First-principles data

HSE06-D3(BJ)//r2SCAN+rVV10 predicts that the reaction NH2* + aniline → NHPh* + NH3 (surface group's replacement) on Si(100)-2×1 slab with one NH2 on every dimer atom on one side of the row and one H on every dimer atom on the other (1.18 nm² cell) (remark: not checked against measurements) has a forward barrier from the adsorbed state of 1.45 eV, a ΔE‡ relative to separated reactants of 0.76 eV, a reverse barrier from the adsorbed products of 1.40 eV and an overall energy barrier including desorption (largest rise from any state to a subsequent one) of 1.45 eV. HSE06-D3(BJ)//r2SCAN+rVV10 gives the reaction C4H9S* → C4H8 + S* + H* at a full inhibitor layer of butanethiol (bound by BuSH + OH* → C4H9S* + H2O; 3.1 per nm²) on amorphous Ta2O5 with 4.7 OH per nm² (1.27 nm² cell) (remark: r2SCAN+rVV10 missed its lab check on layers' densities and losses; one patch of a glass that a learned potential made; the slab has a lower form) an activation barrier of 2.09 eV, a ΔE_rxn to the adsorbed products of 1.46 eV, an E_rxn, separated final state of 2.01 eV and an energy of desorption of the volatile product of 0.55 eV. rev-vdW-DF2//r2SCAN+rVV10 predicts that the etch step (*O)2SiF2 + HF(g) + MeOH(g) → (*O)SiF3 + *OH + CH3OH(g) (HF breaking the Si-O back bond, with MeOH as the proton's relay; once the site has reacted with 1 HF) on amorphous SiO2 with 4.1 OH per nm² (at the Si that starts bonded to F at 1.57, F at 1.58, O at 1.60 and O at 1.61 Å, whose 1.61 Å bond breaks, 1.45 nm² cell) (remark: r2SCAN+rVV10 missed its lab check on barriers; a higher saddle may lie on the way; one patch of a glass that a learned potential made; one site of one small amorphous model; the surface is metastable, as it has a lower form) has a forward barrier from the adsorbed state of 0.60 eV, an E(TS) − E(separated reactants) of -0.98 eV, a reverse energy barrier ΔE‡ relative to an intermediate of 0.24 eV and an overall energy barrier (largest increase from any state to a subsequent one, including desorption) of 0.98 eV. rev-vdW-DF2//r2SCAN+rVV10 predicts that the reaction SiMe2(NMe2)2 → SiMe2(NMe2)* + NMe2* (dissociative adsorption) on bare monoclinic HfO2(-111) (1.31 nm² cell) (remark: r2SCAN+rVV10 missed its lab check on barriers; the saddle may be that of another motion) has an E_a (relative to the adsorbed state) of 0.42 eV, an apparent activation energy (TS relative to the separated reactants) of -1.19 eV, an activation energy of the reverse reaction of 0.32 eV and an effective energy barrier (largest climb from any state to any later state on the path) of 0.42 eV.